According to r2SCAN+rVV10, KH2PO4 [Fdd2, orthorhombic] has a magnetic moment of 0.00 μB per atom. At the DFT (r2SCAN) level, CaInF3 [R3m, rhombohedral] shows a magnetic moment of 0.00 μB per atom. According to DFT (r2SCAN), Cs2Cd3PbBi4 [P-4m2, tetragonal] has a magnetic moment of 0.00 μB per atom. At the DFT (r2SCAN) level, Re2Pt [Pnma, orthorhombic] shows a magnetic moment of 0.00 μB per atom. At the r2SCAN+D4 level, TaNbO5 [Cm, monoclinic] shows a magnetic moment of 0.00 μB per atom. At the DFT-PBE level, Ru2Rh [Cmcm, orthorhombic] shows a magnetic moment of 0.00 μB per atom. According to r2SCAN+rVV10, TeBr2Cl2 [C2/c, monoclinic] has a magnetic moment of 0.00 μB per atom. At the DFT (r2SCAN) level, Tb2Pd6P [Fm-3m, cubic] (remark: 4f moments left out) shows a magnetic moment of 0.00 μB per atom. According to DFT (r2SCAN), Na2CO3 [Cc, monoclinic] has a magnetic moment of 0.00 μB per atom. At the optB86b-vdW level, TeI3Br [Immm] shows a magnetic moment of 0.00 μB per atom. At the DFT (r2SCAN) level, Cs2Se3S2 [Cmc2_1, orthorhombic] shows a magnetic moment of 0.00 μB per atom. At the r2SCAN+D4 level, SbCl3 [P6_3/mmc, hexagonal] shows a magnetic moment of 0.00 μB per atom. At the DFT (r2SCAN) level, GdHfH4 [P4/mmm, tetragonal] shows a magnetic moment of 1.19 μB per atom. According to DFT (r2SCAN), ZnCH2F4 [F-43m] has a magnetic moment of 0.00 μB per atom. According to DFT (r2SCAN), SrGe2P2 [P4_2mc, tetragonal] has a magnetic moment of 0.00 μB per atom. At the DFT (r2SCAN) level, MgGe2 [Cmcm, orthorhombic] shows a magnetic moment of 0.00 μB per atom. According to vdW-DF-cx, TlCuO2 [Cmcm, orthorhombic] has a magnetic moment of 0.00 μB per atom. According to r2SCAN+rVV10, Tl4SrHgS4 [R-3m, rhombohedral] has a magnetic moment of 0.00 μB per atom. According to DFT (r2SCAN), cubic KNbO3 has a magnetic moment of 0.00 μB per atom. At the hybrid DFT (HSE06) level, GaSe [R3m] shows a magnetic moment of 0.00 μB per atom. At the rev-vdW-DF2 level, RbBiF4 [P21/m] shows a magnetic moment of 0.00 μB per atom. According to DFT (r2SCAN), CsCu3S2 [P-3m1, trigonal] has a magnetic moment of 0.00 μB per atom. At the r2SCAN+rVV10 level, CuMg2I5 [Cmcm] shows a magnetic moment of 0.00 μB per atom. According to DFT (r2SCAN), BiCr3S6 [C2/m] has a magnetic moment of 0.90 μB per atom. At the DFT (r2SCAN) level, CaCd(SeCN)4 [C2] shows a magnetic moment of 0.00 μB per atom. According to vdW-DF3-opt2, CsKO [C2/m, monoclinic] has a magnetic moment of 0.00 μB per atom. At the DFT (r2SCAN) level, Ca2CSb [I4/mmm] shows a magnetic moment of 0.00 μB per atom. At the DFT (r2SCAN) level, Zn2MoO4(TeO3) [P2_1, monoclinic] shows a magnetic moment of 0.00 μB per atom. At the r2SCAN+rVV10 level, CsGeBr2Cl [Cmc21] shows a magnetic moment of 0.00 μB per atom. At the DFT (r2SCAN) level, NaSrTi2VSiO10 [C2, monoclinic] shows a magnetic moment of 0.00 μB per atom. According to DFT (r2SCAN), Zr3Se4 [P6_3/m, hexagonal] has a magnetic moment of 0.00 μB per atom. According to DFT (r2SCAN), BaRhSn3 [I4mm, tetragonal] has a magnetic moment of 0.00 μB per atom.